Calculated properties

When a Zn atom (neighbours O at 1.90, 1.91, 1.99 and 2.22 Å; nearest metal Zn at 2.68 Å; 2.7 Å from the defect) at an O vacancy (charge +2; the missing O was bonded to 2 Ga and 1 Zn; nearest metals Ga at 2.1 Å, Ga at 2.7 Å, Zn at 2.7 Å, Ga at 3.4 Å and Zn at 3.9 Å) in amorphous InGaZnO4 (cooled at 270 K/ps) is calculated with LAK ΔSCF on r2SCAN geometries (remark: not checked against measurements; a learned potential made the glass; without the cell's charged background, about 0.2 eV higher per unit of positive charge), the ΔBE(Zn 2p) relative to the Zn mean in the defect-free film is 0.30 eV.